Calculated properties

## Sb1 Se1 Te1 Tl1 (Pm)
r²SCAN with spin-orbit coupling results
r2SCAN+SOC band gap: 0.08 eV